Simulation summary

Sr6SeSTe4 (C2/m) was studied in rMS-RPBEl, where its hole effective mass (harmonic mean over directions) equals 0.441 m₀.